AM05 run on Ir2Te (space group P63/mmc) finished: average DOS within approximately ±0.2 eV of the Fermi level = 1.008 states/eV per atom
OFR2 run on CMo2Rh (space group P63/mmc) finished: average DOS within approximately ±0.2 eV of the Fermi level = 0.740 states/eV per atom
HSE06 run on infinite-layer SrCuO2 (space group P4/mmm), +3.6% uniaxial strain along [110] finished: average DOS within approximately ±0.2 eV of the Fermi level = 0.144 states/eV per atom
HSE06 run on AlAu2InZn (space group P3m1) finished: average DOS within approximately ±0.2 eV of the Fermi level = 0.221 states/eV per atom
LDA run on HfSn2 (space group Cmcm), -0.75% (001) biaxial strain finished: average DOS within approximately ±0.2 eV of the Fermi level = 0.377 states/eV per atom
SOGGA run on GeNbNi (space group P4/nmm) finished: average DOS within approximately ±0.2 eV of the Fermi level = 0.827 states/eV per atom
GGA-PBEsol run on Ta4Nb3 (space group P6/mmm), -1.2% biaxial strain in the (0001) plane finished: average DOS within approximately ±0.2 eV of the Fermi level = 0.875 states/eV per atom, average in-plane stress (tensile positive) = -4.334 GPa
r2SCAN+rVV10 run on MgRh4Sc (space group F-43m), same cell size and shape as MgLaRh4 finished: average DOS within approximately ±0.2 eV of the Fermi level = 0.796 states/eV per atom
HSE06 run on Ba2CdIn (space group Fm-3m) finished: average DOS within approximately ±0.2 eV of the Fermi level = 0.772 states/eV per atom, Fermi velocity averaged over the Fermi surface = 4.764 10⁵ m/s
LAK run on NiW (space group P4/mmm) finished: average DOS within approximately ±0.2 eV of the Fermi level = 0.868 states/eV per atom, Fermi velocity averaged over the Fermi surface = 3.971 10⁵ m/s
HSE06 run on FeRuSi8 (space group Cmmm) finished: average DOS within approximately ±0.2 eV of the Fermi level = 0.266 states/eV per atom
optB88-vdW run on AlSb3W2 (space group P-4m2) finished: average DOS within approximately ±0.2 eV of the Fermi level = 0.842 states/eV per atom
WC run on Cu2GaGe3 (space group P-4m2) finished: average DOS within approximately ±0.2 eV of the Fermi level = 0.274 states/eV per atom
SG4 run on La3Zn2Al (space group P4/mmm) finished: average DOS within approximately ±0.2 eV of the Fermi level = 0.999 states/eV per atom
HISS run on Mn2Pb2Y (space group I4/mmm) (remark: not the ground state) finished: average DOS within approximately ±0.2 eV of the Fermi level = 0.387 states/eV per atom, spin polarization near the Fermi level = 8.36 %, maximum spin magnetic moment on a single atom = 4.522 μ_B
rev-vdW-DF2 run on HfZr2 (space group P-6m2) finished: average DOS within approximately ±0.2 eV of the Fermi level = 1.081 states/eV per atom, Fermi velocity averaged over the Fermi surface = 3.061 10⁵ m/s
HSE06 run on AsTa (space group Immm), same cell size and shape as TaSi finished: average DOS within approximately ±0.2 eV of the Fermi level = 0.479 states/eV per atom, Fermi velocity averaged over the Fermi surface = 6.357 10⁵ m/s
sX-LDA run on Ag2RuW (space group Cmcm) finished: average DOS within approximately ±0.2 eV of the Fermi level = 0.444 states/eV per atom
rSCAN run on TaMo3 (space group P4/nmm) finished: average DOS within approximately ±0.2 eV of the Fermi level = 0.406 states/eV per atom
WC run on Ca2LaMg3 (space group P4/mmm) finished: average DOS within approximately ±0.2 eV of the Fermi level = 1.029 states/eV per atom
rev-vdW-DF2 run on CrRuVZr (space group P4mm) finished: average DOS within approximately ±0.2 eV of the Fermi level = 0.776 states/eV per atom, Fermi velocity averaged over the Fermi surface = 3.491 10⁵ m/s, spin polarization near the Fermi level = -16.56 %, maximum spin magnetic moment on a single atom = 0.715 μ_B
PBEsol+SOC run on AgSn2 (space group C2/m) finished: average DOS within approximately ±0.2 eV of the Fermi level = 0.402 states/eV per atom
rev-vdW-DF2 run on WCo2 (space group Immm) finished: average DOS within approximately ±0.2 eV of the Fermi level = 1.315 states/eV per atom, Fermi velocity averaged over the Fermi surface = 2.512 10⁵ m/s, spin polarization near the Fermi level = -24.84 %, maximum spin magnetic moment on a single atom = 0.384 μ_B
HSE06 run on Cu2Zn3 (space group R-3m), same cell size and shape as Pd2Zn3 finished: average DOS within approximately ±0.2 eV of the Fermi level = 0.205 states/eV per atom